DFT results

Sc2NiAs [Amm2], -3% biaxial strain in the (001) plane by SCAN+rVV10 => average DOS within approximately ±0.2 eV of the Fermi level 0.526 states/eV per atom, avg. Fermi velocity v$_{F}$ 3.164 10⁵ m/s, strain energy 26.02 meV atom⁻¹, mean in-plane stress (negative in compression) -7.544 GPa
Ti$_{3}$Mg$_{2}$ [R$\bar{3}$m], -0.8% isotropic strain within the (0001) plane by r²SCAN => average DOS within approximately ±0.2 eV of the Fermi level 1.021 states/eV per atom, electron spin polarization in an energy window around E$_{F}$ -3.75 %, highest spin magnetic moment among all atomic sites 1.052 μB, strain energy 1.142 meV atom⁻¹, mean in-plane stress (negative in compression) -1.226 GPa
Hf$_{2}$SiAs$_{3}$ [P$\bar{4}$m2] by HSE => average DOS within approximately ±0.2 eV of the Fermi level 0.225 states/eV per atom
CaRuNiSi$_{2}$ [I$\bar{4}$m2], in the unit cell of CaRuPtSi$_{2}$ by DFT-LDA => average DOS within approximately ±0.2 eV of the Fermi level 0.486 states/eV per atom